Q: What does RPBE give for B20 CoSi [P213] (remark: doubtful: it includes the strain energy of another functional's geometry)?
A: The formation energy per atom is -0.56 eV/atom.
In the lab, it shows a formation enthalpy of -100 kJ/mol (298 K).

Task: estimate the DFT-PBE result for CoNiGeSi [Pmc21].
Answer: formation energy per atom -0.39 eV/atom

Task: estimate the DFT (r2SCAN) result for Li₃AgPCl [No. 160] (remark: doubtful: it includes the strain energy of another functional's geometry).
Answer: formation energy per atom -0.81 eV/atom

Q: What does DFT (LDA) give for Mo₂WSe₃Te₃ [No. 8] (remark: doubtful: it includes the strain energy of another functional's geometry)?
A: The formation energy per atom is -0.43 eV/atom.

Q: What does rev-vdW-DF2 give for a 2D form of TaWS₄ [No. 6] (layer count 1)?
A: The formation energy per atom is -0.99 eV/atom.

Task: estimate the DFT-PBE result for L12 NbCo₃ (remark: doubtful: it includes the strain energy of another functional's geometry).
Answer: formation energy per atom -0.17 eV/atom
When NbCo3 (phase not stated) is measured, the formation enthalpy is -14.1 kcal/mol (298 K).

Task: estimate the DFT-PBEsol result for B20 nickel monosilicide.
Answer: formation energy per atom -0.49 eV/atom
In the lab, NiSi (Pnma) shows a formation enthalpy of -89.9 kJ/mol (298 K).

Task: estimate the DFT (r2SCAN) result for Cd₄H₅F₃ [No. 215].
Answer: formation energy per atom -0.63 eV/atom